Compound & Symmetry & Case & Theory & Remark & Result & experiment \\
\hline
TaS$_{2}$ & - & 2D slab, biaxial strain ε$_{∥}$ = +2% & MS2 & - & computed band gap 0.00 eV & - \\
AlH3 & R-3c & -2.4% biaxial strain in the (0001) plane & DFT-PBEsol & - & hole conductivity effective mass (directional harmonic mean) 1.254 mₑ; E$_{strain}$ 2.958 meV atom⁻¹; mean in-plane stress σ$_{∥}$ (positive = tensile) -2.097 GPa & - \\
Co$_{6}$EuSi$_{6}$ & Immm, #71 & - & PBE+U & - & net spin moment 0.50 μB per atom & - \\
zinc blende Si$_{0.5}$Ge$_{0.5}$ & - & - & PW91 & - & computed E$_{g}$^dir 1.540 eV & - \\
SnZn$_{2}$GeO$_{6}$ & R3, #146 & (0001) biaxial strain, ε = +1.6% & DFT-PBEsol & - & electron effective mass 0.18 mₑ & - \\
SnGeHf$_{2}$O$_{8}$ & Cmm2, #35 & - & DFT-PBE & - & average volume per atom 12.0 Å³/atom & - \\
Al$_{2}$ScInN$_{4}$ & R$\bar{3}$m, #166 & - & PET-OMat-S (machine-learned potential) & - & elastic stiffness coefficient c$_{44}$ 123.1 GPa & - \\
NbTiSr$_{2}$O$_{6}$ & P4/mmm, #123 & - & PBE+rVV10L & - & N(E) within ~0.2 eV of E$_{F}$ 0.201 states/eV per atom & - \\
hexagonal TiZnO$_{3}$ & - & - & DFT-PBEsol & - & computed band gap 3.03 eV & band gap = 3.1 eV \\
BiAuSe$_{2}$ & P3m1, #156 & at 2 gigapascals & DFT (r2SCAN) & - & N(E) within ~0.2 eV of E$_{F}$ 0.246 states/eV per atom & - \\
NiMnF$_{4}$ & Cmmm, #65 & - & LDA+U & not the ground state & net spin moment 1.17 μB per atom & - \\
TiGeO$_{4}$ & P2$_{1}$/c, #14 & [100] axis strained uniaxially by -3% & DFT-PBEsol & - & a-axis lattice constant 5.223 Å; b lattice parameter 4.574 Å; length of lattice vector c 5.313 Å; crystal density 5.210 g/cm^3; average nearest-neighbor distance 1.892 Å; minimum first-shell coordination distance d$_{min}$ of O 1.868 Å & - \\